Calculated properties

At the r²SCAN+rVV10//rev-vdW-DF2 level, the reaction Zr(CH3)* → Zr(CH2)* + H* on Si-terminated ZrSi2(021) (axes c < a < b) (remark: this method puts whole depositions too far uphill) shows a reaction energy (each species adsorbed separately) of -0.18 eV.
At the DFT-HSE06 level, interstitial H next to interstitial H in MgO (Fm-3m) (charge +1, spin 1/2, about D2h symmetry, nucleus: Mg with 2 H at 1.91 Å and 4 O at 1.95 to 2.07 Å, 2.51 Å from the atom with the most spin, mean of 2 alike) (remark: this charge is never the stable one; the isotropic part lacks core polarization) shows an isotropic ²⁵Mg hyperfine coupling a of -18.5 MHz and an axial ²⁵Mg hyperfine coupling b (A∥ = a + 2b) of -1.78 MHz.
At the HSE06+rVV10 on r²SCAN+rVV10 geometries level, one W atom on a free-standing 1H-MoS2 monolayer with an S tetravacancy, two adjacent sites vacant in both the top and bottom faces (remark: the same calculation in r2SCAN+rVV10 missed its lab check) shows a binding energy (at its deepest site, against the free atom, positive if bound) of 6.85 eV, an energy relative to the free atom (at the transition state for passing through) of -4.82 eV, an energy relative to an adatom on the pristine sheet (at its deepest site) of -5.02 eV and an energy relative to an adatom on the pristine sheet (at the transition state for passing through) of -2.98 eV.
At the r²SCAN+rVV10 level, scandium-doped wurtzite GaN (50% of cation sites) ((0001)-oriented film at +3% biaxial strain, single Ga24Sc24N48 special quasirandom structure, lowest unconstrained polarization-switching path found for 48 formula units) (remark: not checked against measurements) shows a switching barrier of 32.1 meV per formula unit.
According to HSE06 on r²SCAN+rVV10 geometries, ZrO2:Bi (12.5 cat%) in the monoclinic P21/c phase with compensating V_O on 3.12% of sites (fully relaxed, single Zr28Bi4O62 SQS) (remark: not checked against measurements; the monoclinic phase is strongly distorted) has a highest filled level relative to the polar Pca21 phase's (aligned at the anions) of 0.15 eV and a lowest empty level relative to the polar Pca21 phase's (aligned at the anions) of 0.16 eV.
At the transition-state theory on optB88-vdW//r²SCAN+rVV10 level, the reaction MoOCl4 → MoOCl3* + Cl* at a full inhibitor layer of pyridine (bound by pyridine → C5H4N* + ½ H2; 4.5 per nm²) on bare TiN(100) surface (cell footprint 1.78 nm², gas pressure set to 10 Pa) (remark: not checked against measurements; a product has no bond to the surface, and might desorb; each molecule is taken to wait as the bound ion; its electronic state is in doubt; the adsorbed precursor is ionized, so this holds only at about one per cell; the product can fall back, so it assumes a further step that takes 1 s; with estimated vibrations) shows a log10 of the net rate per site in s⁻¹, ignoring competing reactions (250 °C) of -3.7, a log10 of the net rate per site in s⁻¹, ignoring competing reactions (400 °C) of -3.3 and a log10 of the net rate per site in s⁻¹, ignoring competing reactions (550 °C) of -3.0.
At the r²SCAN-D4//ωB97X-D3(BJ) level, the gas-phase ion-pair formation e⁻ + Ta(NtBu)H3 → TaH3⁻ + NtBu⁺ (rearranged) + e⁻ (remark: not checked against measurements) shows a thermochemical threshold energy at 0 K of 11.42 eV.
At the DFT-r2SCAN level, wurtzite GaN co-doped with Mg (4.17% of cation sites) and Ge (4.17% of cation sites) (fully relaxed, single Ga44Mg2Ge2N48 SQS) (remark: not checked against measurements) shows an electromechanical coupling kt² of 1.5 %.
At the DFT-r2SCAN level, the polar Pca2₁ phase of ZrO2 with 12.5 cat.% Cr and compensating vacancies on 3.12% of O sites (fully relaxed, one Zr28Cr4O62 SQS, uniform shift-across (SA) switching path through Pbcm, O passing through the cation planes) (remark: not checked against measurements; includes an atom's hop to another site) shows a switching barrier of 152.1 meV per formula unit, an energy of the reversed state relative to the start, with the dopants left in place of 21.8 meV per formula unit and a spontaneous polarization (half the charge switched along c) of 75.9 μC/cm².
At the PBEsol ΔSCF on r²SCAN+rVV10 geometries level, a surface Zr atom (bonded to 6 O; 1.1 Å below the surface's top heavy atom; one of 4 alike) of bare m-ZrO2(001) surface (remark: its lab check passed, but had no case like this; the surface is metastable, as it has a lower form; less sure for a transition metal in a compound) shows a core-level Zr 3d5/2 binding-energy shift (relative to the substrate's own line) of -0.12 eV.
At the DFT-r2SCAN level, F interstitial in amorphous In2O3 (q = -1, fluoride, d(F–In) = 2.20 Å, 2.31 Å) (remark: a learned potential made the glass) shows a highest harmonic wavenumber of the defect's atoms, with the host held of 351 cm-1 and a Bader charge of that F of -0.81 e.
At the PBEsol + Boltzmann transport with a constant mean free path level, AlC3Ta4 (No. 194) (r2SCAN-relaxed structure) (remark: the same calculation in r2SCAN missed its lab check) shows an apparent carrier density from the size of the mean Hall coefficient at 295 K of 0.944 ×10²² cm⁻³ and a Hall mobility at 295 K per nm of mean free path of 3.68 cm²/(V s).
According to RPBE-D3//r²SCAN+rVV10, octafluorocyclobutane adsorbed on amorphous InGaZnO4 with 6.9 OH per nm² (0.86 intact molecules per nm²) (remark: not checked against measurements; one small patch, and a learned potential made the glass; the surface is metastable, as it has a lower form) has an adsorption energy (negative if bound) of -0.36 eV.
At the harmonic transition-state theory on RPBE//rev-vdW-DF2 level, the reaction HF* + O* → OH* + F* on Si-terminated tetragonal WSi2(112) (remark: the surface itself rearranges; a lower minimum lies just before the saddle; the saddle is mainly another motion than the bond's breaking) shows a log10 of the forward rate constant in s⁻¹ (200 °C, per site at unit coverages) of 13.0, a log10 of the forward rate constant in s⁻¹ (300 °C, per site at unit coverages) of 12.7 and a log10 of the forward rate constant in s⁻¹ (400 °C, per site at unit coverages) of 12.5.
At the CCSD(T)//PBE0-D3(BJ) level, the gas-phase reaction SiHF3 → SiHF2 + F shows a bond dissociation enthalpy at 298 K of 684.8 kJ/mol.
At the r²SCAN+rVV10 level, a C atom (bonded to 3 H and N; one of 2 alike) of intact adsorbed 1,3-dimethylimidazol-2-ylidene on amorphous SiO2 with 4.1 Si-CH3 per nm² (coverage 0.69 per nm²) (remark: one small patch, and a learned potential made the glass) shows a shortest bond length C-H of 1.08 Å, a longest bond length C-H of 1.09 Å, a bond length C-N of 1.45 Å and a height above the adsorbate-free surface's top heavy atom of -1.4 Å.
At the DFT-r2SCAN level, O at the Σ13 symmetric tilt grain boundary of hcp Ru with boundary plane (31-40) and tilt axis [0001] (areal solute density 1/0.83 nm⁻²) (remark: only its sign was checked against measurements; the host has moments that may be an artifact) shows a Rice-Wang change in the work of separation per solute atom (negative if embrittling) (solute at its most stable site on either fracture surface) of -2.25 eV and a change in the work of separation per area (solute at its most stable site on either fracture surface) of -0.43 J/m².
According to DFT-PBEsol, W segregated at the Σ3 (112)[1-10] symmetric tilt grain boundary in fcc Rh (areal solute density 1/0.71 nm⁻²) (remark: the same calculation in r2SCAN missed its lab check) has a segregation energy from a substitutional site in bulk Rh (negative if bound) (most stable site) of 0.06 eV.
According to rev-vdW-DF2, the reaction B2* → 2 B* on Si-terminated CoSi2(111) (remark: the saddle has no imaginary mode on a rigid slab; the barrier may be too low, as DFT didn't follow the whole path) has a B-B distance in the transition state (breaking bond) of 2.54 Å, a net Bader charge on the adsorbate in the transition state of -1.88 e and a zero-point correction to the forward barrier of -0.05 eV.
According to a collision-limit estimate on ωB97M-V//PBE0-D3(BJ), the gas-phase reaction NbF5(NMe3) → NbF5 + NMe3 (remark: not checked against measurements) has a log10 of an upper bound on the high-pressure rate constant in s⁻¹ (200 °C) of 4.1, a log10 of an upper bound on the high-pressure rate constant in s⁻¹ (300 °C) of 6.5 and a log10 of an upper bound on the high-pressure rate constant in s⁻¹ (400 °C) of 8.2.
According to harmonic transition-state theory on r²SCAN+rVV10//rev-vdW-DF2, the CH3Cl* → CH3* + Cl* step on the Ni-terminated δ-Ni2Si(100) slab (axes b < a < c) (remark: the same calculation in rev-vdW-DF2 missed its lab check on barriers) has a log10 of the forward rate constant in s⁻¹ (200 °C) of 5.3, a log10 of the forward rate constant in s⁻¹ (300 °C) of 6.5, a log10 of the forward rate constant in s⁻¹ (400 °C) of 7.4, a log10 of the backward rate constant in s⁻¹ (300 °C, per site at unit coverages) of -3.8 and a log10 of the reaction probability per collision from the gas (300 °C) of -1.1.
At the transition-state theory on r²SCAN+rVV10 level, the etch step (*Ge)2(*GeH)SiF + HF(g) → (*Ge)2SiF2 + *GeH2 (HF breaking the Si-Ge dimer bond) on Si0.5Ge0.5(100)-(2×1), with one H on each dimer atom (at a site where one Si atom starts bonded to F at 1.61, Ge at 2.38, Ge at 2.39, Ge at 2.45 Å, 1.22 nm² cell) (remark: this method missed its lab check on barriers; one random arrangement of the alloy) shows a log10 of the rate of crossing the barrier in s⁻¹ (from the gas at 1 Torr, per free site, 25 °C) of -13.3, a log10 of the rate of crossing the barrier in s⁻¹ (from the gas at 1 Torr, per free site, 250 °C) of -6.2, a log10 of the rate of crossing the barrier in s⁻¹ (from the gas at 1 Torr, per free site, 600 °C) of -2.3, a log10 of the rate constant of crossing the barrier in s⁻¹ (from the adsorbed state, 25 °C) of -8.7, a log10 of the rate constant of crossing the barrier in s⁻¹ (from the adsorbed state, 250 °C) of 0.3 and a log10 of the rate constant of crossing the barrier in s⁻¹ (from the adsorbed state, 600 °C) of 5.1.
According to G0W0@r²SCAN + r²SCAN relaxation energies, a H-for-O substitution (HO) in hafnon (HfO4Si) (remark: the carriers may be the host's own; the host's gap may be too narrow; the carriers probably lie mostly on the host's atoms; not converged with the cell's size; not checked against measurements) has a transition level above valence band (+1/-1) of 6.09 eV.
At the scalar-relativistic r²SCAN level, an isolated neutral Ne–Rb atom pair (lowest-lying state found, measured from the free-atom dissociation limit) (remark: not checked against measurements) shows an interaction energy (3 Å apart) of 0.051 eV.